First-principles data

missing O atom near the interface of amorphous SiO2 with amorphous InGaZnO4, atomistic model 2, 1.8 Å into the amorphous SiO2 from interface 2, total charge 0, reaction: the O vacancy + H2 → 2 H on its cations | DFT-r2SCAN (remark: one path at one site in one model; not checked against measurements) | ΔEIS vs. neutral site + H2(g): 0.00 eV | apparent reaction barrier measured from the isolated neutral site and gaseous H2: 1.70 eV | energy change from the isolated neutral site and gaseous H2 to the final state: -0.24 eV